[HSE06-D3//r²SCAN+rVV10] VCl4 adsorbed on α-cristobalite SiO2(101) with 4.9 single silanols per nm², coverage 0.61 per nm², intact (remark: the same calculation in r2SCAN+rVV10 missed its lab check): Ead (negative values indicate attraction to the surface) = -0.72 eV
[DD-PBE0 on r²SCAN+rVV10 geometries] SrTiO3 (perovskite, 8 f.u. cell, 2 Hf in place of Ti), one quasi-random cell, stress-free, space group Cc (remark: not checked against measurements; functionals give different space groups): calculated VBM–CBM gap = 3.86 eV
[HSE06] alpha-Al2O3 (space group R-3c), interstitial molybdenum atom, lowest-energy configuration for each charge state (remark: not checked against measurements): (+/2+) thermodynamic transition level above the valence band edge = 5.08 eV, ∂(ε(+2/+1) − E_VBM)/∂P = -9 meV/GPa, pressure derivative of the (+2/+1) level depth below the conduction-band minimum = 60 meV/GPa
[HSE06] Sr-doped, O-deficient tetragonal ZrO2 (P42/nmc) with Sr on 6.25% of cation sites and compensating vacancies on 3.12% of O sites, zero stress, one Zr30Sr2O62 special quasirandom structure (SQS) (remark: the same calculation in r2SCAN+rVV10 missed its lab check; functionals disagree widely): mean static dielectric constant at fixed strain = 83.0, smallest eigenvalue of the static εr tensor at zero strain change = 25.0, intermediate principal value of the clamped static dielectric tensor = 53.7, largest eigenvalue of the static dielectric tensor at fixed strain = 170.2
[r²SCAN] random wurtzite Al0.5In0.5N alloy: mean q_Bader(Al) = 2.49 e, mean q_Bader(In) = 1.55 e, mean q_Bader(N) = -2.02 e
[ωB97M-V//ωB97X-D3(BJ)] gaseous P(vinyl), name: vinylphosphorus: contribution of phosphorus 3p atomic orbitals to the molecular orbital holding the excess electron in the rearranged anion = 73 %, contribution of carbon 2p atomic orbitals to the molecular orbital holding the excess electron in the rearranged anion = 26 %, spatial extent (rms radius) of the excess-electron orbital in the anion at its rearranged geometry = 2.0 angstrom
[CCSD(T)//ωB97X-D3(BJ)] gas-phase dissociative ionization e⁻ + Se(OEt) → Se + OEt⁺ (rearranged) + 2 e⁻ (remark: not checked against measurements): 0 K thermochemical limit for the reaction = 8.70 eV
[r²SCAN] low-density a-InGaZnO4 (ρ = 5.53 g/cm³), O atom (neighbours Zn at 1.94 Å (which has 3 O), In at 2.07 Å (6 O), In at 2.10 Å (5 O); 2.61 Å from the defect) at interstitial H (charge -1; as H on metal; nearest metals Zn at 1.8 Å, In at 1.9 Å, Zn at 2.5 Å, Ga at 2.8 Å and In at 3.1 Å) (remark: not checked against measurements; a learned potential made the glass; usually not the lowest form at this charge; without the cell's charged background, about 0.2 eV higher per unit of positive charge; with the core hole its sign may differ): initial-state oxygen 1s core-electron binding energy minus its mean value in the film without defects = -0.57 eV, initial-state contribution to the O 1s binding energy shift, referenced to the same atom with no defect present = -0.57 eV
[RPBE//r²SCAN+rVV10] mono-H-terminated Si(100)-(2×1) (one H bonded to each dimer atom), etch step (*Si)SiF3 + F2(g) → *SiF + SiF4(g) (F2 breaking the last Si-Si back bond; once the site has reacted with 2 HF), surface unit cell of 1.18 nm² (remark: not checked against measurements): reaction energy from the separated reactants to the separated products = -7.91 eV
[r²SCAN-D4//ωB97X-D3(BJ)] loss of neutral PH3 on electron ionization of gas-phase W(PH3) to leave W⁺ and 2 free electrons (remark: not checked against measurements; a ground state's spin is unsure; the neutral has a lower form): 0 K thermochemical limit for the reaction = 8.48 eV
[ωB97M(2) with measured sublimation enthalpies and rev-vdW-DF2's formation energy of the solid] reaction TiCl4(g) + 13 AlH(CH3)2(g) → Al3Ti(s) + 6 Al(CH3)3(g) + 4 Al(CH3)2Cl(g) + 13/2 H2(g) (remark: the same calculation in ωB97M-V missed its lab check): ΔH_rxn(298 K) = -7.74 eV
[r²SCAN] In-Ga-O in the amorphous phase (In:Ga at. ratio 1:5), Ga atom (bonded to 5 O; to 4 O without the defect; 3.32 Å from the defect) at an O vacancy holding one H (charge +1; as H on metal; the missing O was bonded to 3 Ga; nearest metals Ga at 2.0 Å, Ga at 2.2 Å, Ga at 2.7 Å, Ga at 3.0 Å and Ga at 3.3 Å) (remark: such values missed their lab check; a learned potential made the glass; includes a lasting rearrangement of the glass): ⁷¹Ga quadrupole coupling constant (C_Q) = 13.4 MHz, quadrupolar asymmetry = 0.85
[rev-vdW-DF2] the reaction BHOH* → BH* + OH* on Mo(111) (remark: this method missed its lab check): ETS − EIS, with the adsorbed reactant as initial state = 0.49 eV
[optB88-vdW on rev-vdW-DF2 geometries] bare Ru(0001), ordered monolayer of the alkyne C14H26 (R-C≡CH → RCC* + ½ H2, R = dodecyl) (remark: this kind of calculation missed its lab check): optimal packing density among 3.97, 4.54 and 5.29 (lowest energy per molecule) = 3.97 molecules/nm²
[r²SCAN + T-matrix and Boltzmann transport] c-BP, arsenic on the phosphorus site, uncharged (remark: this method missed its lab check): lattice contribution to the thermal conductivity at room temperature with 1 × 10¹⁷ defects per cm³ = 471 W/mK, phonon heat conductivity for 1 × 10¹⁸ defects per cubic centimetre at room temperature = 454 W/mK, κ_lat(300 K) at a defect concentration of 1×10¹⁹ cm⁻³ = 367 W/mK, κph (T = 300 K, N_def = 1 × 10²⁰ cm⁻³) = 202 W/mK, phonon heat conductivity for 1 × 10²¹ defects per cubic centimeter at room temperature = 76.4 W/mK
[HSE06] LiNbO3-type TaLiO3, ruthenium on the lithium site, atoms exchanged with reservoirs of the pure elements (remark: an unsure finite-size correction; a hybrid suits this metal reservoir poorly; not checked against measurements): defect formation energy at the valence band maximum (q = +5) = -7.25 eV
[PBE0-D3(BJ)] gaseous ZrF4(NMe3): dipole moment = 5.32 D, E_HOMO = -8.51 eV, calculated E_gap (HOMO-LUMO) = 7.97 eV, vibrational zero-point energy = 345.8 kJ mol⁻¹, standard-state entropy at 298 K = 449 J/(mol K), harmonic wavenumber of the strongest infrared band = 642 1/cm
[LDA] wurtzite AlN with 16.7% In on the cation sublattice, film orientation (0001), -3% biaxial strain, single quasi-random Al40In8N48 supercell, mono-domain (remark: the same calculation in r2SCAN+rVV10 missed its lab check): effective thin-film piezoelectric coefficient d33,f (substrate-clamped, along the surface normal) = 2.27 pm/V
[RPBE] interstitial O atom at the (101) twin interface of TiSi2 (C54), 1 solute atom per 0.80 nm², axes chosen with a < b < c (remark: not checked against measurements): lowest segregation energy relative to an interstitial site in bulk TiSi2 (negative = favored) = -0.39 eV
[HSE06 on r²SCAN+rVV10 geometries] monoclinic (P21/c) Hf0.5Zr0.5O2 with Dy on 6.25% of the cation sites and compensating vacancies on 1.56% of the O sites, stress-free, one quasi-random Hf15Zr15Dy2O63 cell (remark: not checked against measurements; 4f levels left out): HOMO energy relative to the polar Pca2_1 phase, anion-aligned = 0.05 eV, E_CBM − E_CBM(polar Pca21 phase), aligned at the anions = 0.43 eV
[HSE06] O vacancy with one extra Cl atom near the interface between (001)-oriented bixbyite In2O3 and an amorphous Al2O3 overlayer, 0.0 Å from interface 1, on the bixbyite In2O3 side (remark: one site in one model; shallow levels aren't counted; includes a wider rearrangement of the stack): charge state q of lowest formation energy for EF from VBM to CBM of bixbyite In2O3 = 1 e
[r²SCAN] W (space group Im-3m), interstitial P: ΔV_rel, 216-site supercell = 19.8 Å3, nearest defect atom–W distance = 2.14 angstrom, net atomic charge of the P defect atom from Bader analysis = -1.20 e
[PBEsol + harmonic transition-state theory on rescaled r²SCAN geometries and vibrations] Rh (space group Fm-3m), diffusion of interstitial sulfur, exposed to S2 at 1 bar, extrapolated from infinite dilution, ignoring compound formation (remark: not checked against measurements; the small cell strains the saddle, raising its energy): log10 P (permeability in atoms/m/s, T = 100 °C) = -26.2, log10 P (permeability in atoms/m/s, T = 400 °C) = -6.8, log10 P (permeability in atoms/m/s, T = 800 °C) = 2.2
[r²SCAN] RuAl (space group Pm-3m), free-standing 1.12 nm thick (111) film, 13 atomic layers, both faces Al-terminated, with 6.5 N atoms/nm² adsorbed in an ordered layer on the top face (remark: not checked against measurements; the adsorbed layer is unstable against desorbing as molecules): E_ads per N atom (vs. ½ N2, negative = exothermic, ZPE excluded) = 0.06 eV
[HSE06 on r²SCAN geometries (VASP)] GaP (space group F-43m), C on P's site at the intrinsic stacking fault on (111), charge -1, relative to its site in the bulk on the polar fault's lower-energy side (remark: not checked against measurements; uncertain by about 0.005 eV from the potential step across the fault): site energy E_site in hexagonal (ABA) stacking at a distance of 0.4 Å from the central plane of the fault in the anion-face direction = 0.044 eV, segregation energy in a hexagonally stacked layer 2.8 Å from the fault centre towards the cation face = 0.033 eV, site energy at 5.9 Å from the fault center toward the cation face (cubic stacking) = 0.004 eV
[r²SCAN] amorphous oxide with a metal composition of In:Ga:Zn = 3:1:1, Ga atom (bonded to 5 O at 1.84 to 2.13 Å), defect-free, melt-quenched sample 1 (remark: such values missed their lab check; a learned potential made the glass): ⁷¹Ga quadrupole coupling constant (C_Q) = -15.0 MHz, quadrupolar asymmetry = 0.80
[rev-vdW-DF2] SiH4 adsorbed on the F-precovered (14.5 nm⁻²), Si-terminated (112) surface of tetragonal MoSi2, 1.24 nm² surface supercell (remark: the surface itself rearranges; the layer has a lower arrangement that the search missed; may include a further rebuilding of the surface): q_ads (Bader) = 0.06 e, ΔΦ_ads = -0.44 eV, maximum harmonic vibrational wavenumber of the adsorbate = 2205 1/cm
[PBE0-D3(BJ)] gas-phase reaction SiH3Me + H2O → SiH2Me(OH) + H2: enthalpy change of the reaction at 298 K = -71.8 kJ mol⁻¹, reaction entropy change at 298 K, 1 bar = -18 J/(mol K)
[r²SCAN] In-Zn-O in the amorphous phase (In:Zn at. ratio 1:1), O atom (bonded to 3 In and 1 Zn; 2.99 Å from the defect) at an O vacancy (charge +2; the missing O was bonded to 2 In and 2 Zn; nearest metals Zn at 2.3 Å, In at 2.5 Å, In at 2.7 Å, Zn at 3.1 Å and Zn at 3.2 Å) (remark: such values missed their lab check; a learned potential made the glass): ¹⁷O quadrupolar coupling constant C_Q = -2.23 MHz, quadrupolar asymmetry = 0.70
[ωB97X-D3(BJ)] reactant complex of the gas-phase ligand exchange Ir(acac)(CO)2 + AlI3 → IrI(CO)2 + Al(acac)I2, singlet; acac: acetylacetonate: Ir-O bond length (bond that breaks during the reaction) = 2.10 angstrom, bond order (Mayer) of the Ir–O bond broken on going from reactants to products = 0.62, Al-I bond length (bond that breaks during the reaction) = 2.49 angstrom, bond order (Mayer) of the Al–I bond broken on going from reactants to products = 1.05, separation of the iridium and iodine atoms between which the reaction forms a bond = 3.14 angstrom, MBO of the Ir–I bond that forms in the reaction = 0.16
[ωB97M-V//ωB97X-D3(BJ)] gas-phase negative ion formation via e⁻ + ZrCl3(NCO) → ZrCl2(NCO)⁻ + Cl (remark: not checked against measurements; a ground state's spin is unsure; spin-contaminated): 0 K thermochemical limit for the reaction = 3.46 eV
[LDA] polar o-ZrO2 with 6.25% of the cations replaced by Ti, uniform cation-plane-crossing switching path through Pbcm (oxygen crosses), (111) film, ε_biax = -2%, one quasirandom Zr30Ti2O64 cell (remark: the same calculation in r2SCAN+rVV10 missed its lab check; real films switch at far lower fields): Ec (intrinsic, max. path slope, forward) = 13.4 MV/cm, intrinsic coercive field from the maximum slope of the switching path, backward = 13.0 MV/cm